Simulation summary

rock-salt NbN(100)/B2O3(10-11) Schottky contact, fit 2
functional: r2SCAN+rVV10 with HSE06 band edges
remark: this method failed a lab check: a barrier's change between two metals on one substrate
electron barrier: 2.65 eV
hole barrier: 5.86 eV

film of monoclinic MoO2(10-1) on YSi(001)
functional: r2SCAN+rVV10
work of separation: 1.75 J/m²
shortest distance across: 1.74 Å
contact potential: 3.00 eV